According to DFT (r2SCAN), Cd₂CaCs₂S₄ (C2/m) has a me* of 0.31 mₑ.